[HSE06 hybrid DFT] CaZn(CO3)2 [R32]: ΔEf = -1.9 eV per atom